formula & space group & functional & result \\
\hline
Sr$_2$Eu(BO$_3$)$_2$ & C2/m & DFT (r2SCAN) & site moments (Eu) 6.65 μB \\
ZnY$_2$B$_2$ & Cmmm, no. 65 & DFT (r2SCAN) & site moments (Y) 0.08 μB \\
Ba2PtPuO6 & C2/m & DFT (r2SCAN) & site moments (Pt) -0.11 μB; site moments (Pu) 2.13 μB \\
Na5Cd3F12 & P-62m & DFT (r2SCAN) & site moments (Cd) 0.07 μB \\
C12H14CoF2N2O8 & C2/m & r²SCAN+rVV10 & site moments (N) 0.03 μB; site moments (Co) 2.61 μB \\
V$_6$NiGe & Pm$\bar{3}$ & DFT (r2SCAN) & site moments (V) 0.34 μB; site moments (Ni) 0.41 μB \\
BaEuAg$_2$Te$_2$F$_2$ & P4mm & DFT (r2SCAN) & site moments (Eu) 6.79 μB \\
MnZrTiSe4 & Cm & DFT (r2SCAN) & site moments (Mn) 4.22 μB; site moments (Zr) -0.21 μB; site moments (Ti) -0.96 μB \\
CaCrNpO$_6$ & C2/c & DFT (r2SCAN) & site moments (Cr) 1.56 μB; site moments (Np) 1.09 μB \\
Rb$_4$NpF$_{10}$ & I4/m & r²SCAN+U & site moments (Np) 1.29 μB \\
PbPuV2O8 & No. 12 & r²SCAN+U & site moments (Pu) 3.52 μB \\
Rb$_2$Nb$_6$VCl$_{18}$ & R$\bar{3}$ & r²SCAN+U & site moments (V) 2.55 μB \\
K$_4$Np$_3$VS$_8$ & R$\bar{3}$m & r²SCAN+rVV10 & site moments (Np) 3.45 μB; site moments (V) 2.46 μB \\
In3UBr6 & P21/c & r²SCAN+U & site moments (U) 2.78 μB \\
V$_6$CrSn & Pm$\bar{3}$ & DFT (r2SCAN) & site moments (V) 0.31 μB; site moments (Cr) -2.22 μB \\
CsZnNpTe3 & No. 63 & r²SCAN+rVV10 & site moments (Np) 3.83 μB \\